Computed values

Q: What does r2SCAN meta-GGA give for LaNi3Pt2 (P6/mmm)?
A: The C_abs/V of a small sphere in water (400–700 nm) is 16 μm²/μm³ and the C_abs/V of a small sphere in water (700–1350 nm) is 4.0 μm²/μm³.

Task: estimate the r2SCAN meta-GGA result for ScNbCoRu (P4mm).
Answer: C_abs/V of a small sphere in water (400–700 nm) 8.8 μm²/μm³ and C_abs/V of a small sphere in water (700–1350 nm) 4.1 μm²/μm³

Q: What does r2SCAN meta-GGA give for Y2CoRh (P4/mmm)?
A: The C_abs/V of a small sphere in water (400–700 nm) is 16 μm²/μm³ and the C_abs/V of a small sphere in water (700–1350 nm) is 6.4 μm²/μm³.

Task: estimate the r2SCAN meta-GGA result for Y3Ag4Zn4 (Immm).
Answer: C_abs/V of a small sphere in water (400–700 nm) 38 μm²/μm³ and C_abs/V of a small sphere in water (700–1350 nm) 4.0 μm²/μm³

Q: What does r2SCAN meta-GGA give for FeIr3Al4 (I4/mmm)?
A: The C_abs/V of a small sphere in water (400–700 nm) is 15 μm²/μm³ and the C_abs/V of a small sphere in water (700–1350 nm) is 9.2 μm²/μm³.

Task: estimate the r2SCAN meta-GGA result for La2Ir4AlSn3 (P-4m2).
Answer: C_abs/V of a small sphere in water (400–700 nm) 17 μm²/μm³ and C_abs/V of a small sphere in water (700–1350 nm) 6.2 μm²/μm³

Task: estimate the r2SCAN meta-GGA result for Sc5NbC4 (C2/m).
Answer: C_abs/V of a small sphere in water (400–700 nm) 20 μm²/μm³ and C_abs/V of a small sphere in water (700–1350 nm) 5.9 μm²/μm³

Q: What does r2SCAN meta-GGA give for ScPtGe (P6_3mc)?
A: The C_abs/V of a small sphere in water (400–700 nm) is 12 μm²/μm³ and the C_abs/V of a small sphere in water (700–1350 nm) is 9.9 μm²/μm³.